Computed values

Q: What does r2SCAN give for a neutral O monovacancy (V_O) in Ga3 In1 O6 (Cm)?
A: The vacancy-induced Δμ_tot is 0.00 μB.